Calculated properties

[r2SCAN+rVV10] InCl (space group No. 63): computed smallest direct band-gap energy Eg,dir = 1.24 eV, computed Eg^SOC = 1.10 eV
[HSE06] M'-LuTaO4 (space group P2/c): computed smallest direct band-gap energy Eg,dir = 6.12 eV
[r2SCAN] CuCrTi2S6 (space group No. 8): computed smallest direct band-gap energy Eg,dir = 0.82 eV
[HSE06] BiCuSnO2S (space group No. 129): computed smallest direct band-gap energy Eg,dir = 1.81 eV, computed Eg^SOC = 1.26 eV